At the HSE06 level, Ba3CaTe2O9 [P-3m1] shows a computed band-gap energy (incl. SOC) of 0.00 eV.
According to r2SCAN+rVV10, orthorhombic TaWS4 [Cmm2] has a computed band-gap energy (incl. SOC) of 0.00 eV.